[r2SCAN+rVV10] C16H10N2O3 (P-1): mean atomic volume = 10 Å3/atom
[r2SCAN+rVV10] C7H12O4 (#5): ⟨V_Bader⟩(C) = 7.3 Å^3, ⟨V_Bader⟩(H) = 5.7 Å^3, ⟨V_Bader⟩(O) = 15.4 Å^3
[r2SCAN+U] KCu2SnF8 (P-1): shortest Cu–F bond length = 1.95 Å, shortest Sn–F bond length = 1.97 Å, shortest K–F bond length = 2.69 Å
[r2SCAN+rVV10 shifted to the HSE06 gap] CsCrNpS4 (P-1): calculated onset–gap separation (E_onset − E_gap) = 0.10 eV, E_onset (direct absorption, α = 10/μm) = 1.24 eV, α_direct at λ = 589 nm = 19 per μm, η_max of an ideal 0.5 μm thick solar cell (direct transitions only) = 29.4 %
[DFT-r2SCAN] Sr3SF3 (#148): elastic tensor component C15 = -1.2 GPa
[DFT-r2SCAN] RbTe2O6 (Fd-3m): −ε1/ε2 at 633 nm = 0.62, fraction of incident sunlight absorbed by an opaque specimen = 64 %, luminous transmittance T_lum for a 10 nm thin film = 96 %, average imaginary part of the interband relative permittivity (800–2500 nm) = 11
[DFT-r2SCAN] TaGdNaKO5 (#129): elastic tensor component C11 = 203 GPa, elastic tensor component C12 = 39.9 GPa, elastic tensor component C13 = 48.8 GPa, elastic tensor component C33 = 120 GPa, elastic tensor component C44 = 32.2 GPa, elastic tensor component C66 = 33.8 GPa
[DFT-r2SCAN] Ga2Pd2ScLa (#164): mean atomic volume = 20 Å3/atom
[r2SCAN+rVV10] C4H6O4 (P21/c): me* (DOS) = 12 m₀, effective density of states at the conduction band edge at 300 K = 9.9e+20 per cm³, energy difference between the first and second conduction bands = 0.00 eV, effective mass of holes = 9.8 m₀, hole DOS effective mass = 20 m₀, effective density of states for holes at T = 300 K = 2.3e+21 per cm³
[DFT-r2SCAN] Pd12Ti3Sc (#123): shortest Ti–Pd bond length = 2.69 Å, shortest Pd–Pd bond length = 2.74 Å, shortest Sc–Pd bond length = 2.77 Å
[DFT-r2SCAN] Fe2Ge (I4/mmm): ωp = 6.41 eV, Fermi-surface rms average of vF = 5.78 ×10⁵ m/s, resistivity–mean free path product (ρλ) = 8.27 ×10⁻¹⁶ Ω m², lowest plasma frequency ωp = 6.30 eV, maximum plasma frequency = 6.62 eV, product of resistivity and electron mean free path along the most favourable axis = 7.81 ×10⁻¹⁶ Ω m²
[DFT-r2SCAN] Ir4Ti3Zr (#123): shear modulus of elasticity = 91.7 GPa, Young's modulus (Y) = 242 GPa, Poisson's ratio = 0.32, ρ = 13.3 g/cm3, bulk modulus (K) = 226 GPa, universal elastic anisotropy (AU) = 0.17
[DFT-r2SCAN] Cu4La3Ca (#123): 5d orbital population per La atom (occupied states) = 2.5, occupied La 5d band center relative to the Fermi level = -1.87 eV, 4f orbital population per La atom (occupied states) = 0.2, occupied La 4f band center relative to the Fermi level = -1.50 eV, 3d orbital population per Cu atom (occupied states) = 9.7, occupied Cu 3d band center relative to the Fermi level = -2.99 eV
[DFT-r2SCAN] Y2CoAgC (P4/mmm): d ln μ/d ln V of the magnetic moment μ = 3.29, bulk modulus (K) = 104 GPa
[r2SCAN+rVV10] K2Ag2ZrSe4 (C222): B/G = 2.68, speed of longitudinal sound waves = 2.96 km/s, transverse acoustic velocity = 1.48 km/s, average sound speed v_avg = 1.66 km/s, Debye temperature TD = 162 K, κ_min = 0.35 W/m·K
[DFT-r2SCAN] CuAu-I-type IrMn: d ln μ/d ln V of the magnetic moment μ = 0.95, bulk modulus (K) = 224 GPa
[r2SCAN+U] CoNa2Cl6 (#14): magnitude of the Co quadrupole coupling constant = 126 MHz, position of the highest-frequency peak in the cobalt NQR spectrum = 26.4 MHz
[DFT-r2SCAN] RhSrGeN (#129): spectral reflectance R(λ) at 450 nm = 33 %, spectral reflectance R(λ) at 550 nm = 40 %, spectral reflectance R(λ) at 633 nm = 43 %, spectral reflectance R(λ) at 650 nm = 42 %
[DFT-r2SCAN] Na3Zn4F12 (Im-3): abs. cross section per particle volume (small sphere in water, 400–700 nm) = 3.8 μm²/μm³, abs. cross section per particle volume (small sphere in water, 700–1350 nm) = 5.9 μm²/μm³
[DFT-r2SCAN] In3Zn3Sc2 (#187): 5p orbital population per In atom (occupied states) = 2.7, occupied In 5p band center relative to the Fermi level = -3.35 eV
[DFT-HSE06] MnCaNaCl5 (#15): maximum absolute site-projected moment within Mn spheres = 4.34 μ_B
[r2SCAN+U] lepidocrocite (ferric oxyhydroxide) (#63): mean atoms-in-molecules (AIM) charge on Fe = 1.93 e, mean atoms-in-molecules (AIM) charge on O = -1.29 e, mean atoms-in-molecules (AIM) charge on H = 0.64 e
[r2SCAN+U shifted to the HSE06 gap] BiCrO3 (C2/c): E_onset (direct absorption, α = 1/μm) = 3.50 eV, calculated onset–gap separation (E_onset − E_gap) = 0.59 eV, E_onset (direct absorption, α = 10/μm) = 4.07 eV, α_direct at λ = 589 nm = 0.00 per μm, η_max of an ideal 0.5 μm thick solar cell (direct transitions only) = 1.3 %
[DFT-r2SCAN] ScAu3Zn2 (P-3m1): ε2^inter(0.5 eV) = 138, ε2^inter(0.75 eV) = 72, ε2^inter(1 eV) = 48, ε2^inter(1.25 eV) = 27, ε2^inter(1.5 eV) = 18, ε2^inter(2 eV) = 12
[r2SCAN+rVV10] La4SiTeS2 (P2/m): Fermi-level DOS including spin-orbit effects = 0.38 per eV per atom
[r2SCAN + spin-orbit coupling] Ba4TiAs4 (P42/nmc): VB spin splitting = 0.00 meV, k-linear spin-splitting coefficient of the valence band = 0.00 eV Å, conduction-band spin splitting = 0.00 meV, linear spin-splitting coefficient of the conduction band = 0.00 eV Å
[DFT-r2SCAN] Ag3Mg9Y (#12): ρλ along the worst axis = 14.3 ×10⁻¹⁶ Ω m²
[r2SCAN+U] Fr2NiF5 (P4/mmm): shortest Ni–F bond length = 1.82 Å, shortest Fr–F bond length = 3.15 Å
[DFT-r2SCAN] Ga2CaSr2Ge2 (#71): ε2^inter(3 eV) = 13, ε2^inter(5 eV) = 6.2
[r2SCAN+U] PuAl2Ba3O8 (#164): mean atoms-in-molecules (AIM) charge on Ba = 1.57 e, mean atoms-in-molecules (AIM) charge on Al = 2.54 e, mean atoms-in-molecules (AIM) charge on Pu = 2.44 e, mean atoms-in-molecules (AIM) charge on O = -1.53 e
[r2SCAN+rVV10] Ga2InYBr6 (#146): energy separation between the two highest valence bands = 0.25 eV
[DFT-r2SCAN] InScLa (#129): total magnetic moment per atom = 0.4 μB per atom